Computed values

Formula & Symmetry & System & Theory & Result \\
\hline
Cd2HgSeTe2 & P3m1 & As substituting for Se, 1 in 4 & MACE-MPA-0 (machine-learned potential) & energy of substitution 1.18 eV \\
Nb$_2$AsP & Imm2 & (010) slab, 3.4 Å thick & DFT-LDA & IP 5.12 eV \\
Sn$_3$ZrS$_8$ & R$\bar{3}$m & gallium incorporated on the tin sublattice, 16.7% Ga substitution & DFT-LDA & calculated largest gap near E$_F$ 0.407 eV; calculated highest occupied to lowest unoccupied eigenvalue gap 0.000 eV \\
Hf2ZrNb2S10 & - & sheet & RPBE & E$_{vac}$ − E$_F$ 5.58 eV \\
B$_4$PN$_3$ & Pm$\bar{3}$m & - & GGA-PBE & B$_0$ 263 GPa \\
Hf3NbN4 & Pm-3m & - & GGA-PBEsol & enthalpy of formation -1.77 eV/atom \\
CuAu$_2$ & P$\bar{3}$m1 & - & DFT-LDA & average volume per atom 15.0 Å3/atom \\
GaBi & P4/nmm & (100) surface, 4.7 Å film & BLYP & density of states N(E) averaged over approximately E$_F$ ± 0.2 eV 0.262 states/eV per atom \\
HfZrTi6Si8 & Cmmm & - & GGA-PBEsol & density of states N(E) averaged over approximately E$_F$ ± 0.4 eV 0.577 states/eV per atom \\
indium gallium aluminum nitride (In$_{2}$GaAlN$_{4}$) & Pm & - & GGA-PBE & calculated largest gap near E$_F$ 0.801 eV; calculated highest occupied to lowest unoccupied eigenvalue gap 0.801 eV \\
In$_2$Mg$_2$Ba$_4$Si$_3$Ge & Fmm2 & neutral indium vacancy defect, 24-atom host supercell, chemical potentials taken from the elemental phases & MACE-MPA-0 (machine-learned potential) & E$_f$ 1.35 eV \\
Ge$_2$Si & Cm & neutral silicon on the germanium site (next to 4 Ge), 30-atom simulation cell & HSE & calculated largest gap near E$_F$ 1.144 eV; calculated highest occupied to lowest unoccupied eigenvalue gap 1.144 eV \\